First-principles data

At the PET-OMat-S+D3(BJ) (machine-learned potential) level, Be5HgS3Se3 (P3m1) shows a formation energy of -0.74 eV atom⁻¹.
According to DFT (r2SCAN), Bi2ZnMg2 (P3m1) has a formation energy of -0.16 eV atom⁻¹.